DFT results

α-Al2O3 (R-3c), Pt on Al's site, charge 0, spin 1/2, about C1 symmetry, nucleus: Al with 6 O at 1.84 to 1.99 Å, 2.81 Å from the atom with the most spin by HSE06 (remark: the isotropic part lacks core polarization) -> principal ²⁷Al hyperfine value (smallest in size) -4.50 MHz, principal ²⁷Al hyperfine value (middle in size) -6.09 MHz, principal ²⁷Al hyperfine value (largest in size) -6.45 MHz
wurtzite AlN (P63mc), O on N's site next to Y on Al's site, charge 0, spin 1/2, about C1 symmetry, nucleus: Al with 4 N at 1.86 to 1.90 Å, 3.09 Å from the atom with the most spin by HSE06 (remark: this charge is never the stable one; the isotropic part lacks core polarization) -> principal ²⁷Al hyperfine value (smallest in size) 32.0 MHz, principal ²⁷Al hyperfine value (middle in size) 32.2 MHz, principal ²⁷Al hyperfine value (largest in size) 38.5 MHz